Q: What does r2SCAN meta-GGA give for monoclinic ordered Cs0.5Li0.5F in C2/c?
A: The nearest neighbours (Li–F) is 1.83 Å and the nearest neighbours (Cs–F) is 2.95 Å.

Q: What does r2SCAN meta-GGA give for LiInO2 in I41/amd?
A: The nearest neighbours (In–O) is 2.17 Å and the nearest neighbours (Li–O) is 2.17 Å.

Q: What does r2SCAN meta-GGA give for zircon-type CeSiO4?
A: The nearest neighbours (Si–O) is 1.63 Å and the nearest neighbours (Ce–O) is 2.30 Å.

Q: What does r2SCAN meta-GGA give for MgHgS2 in R3m?
A: The nearest neighbours (Mg–S) is 2.45 Å and the nearest neighbours (Hg–S) is 2.55 Å.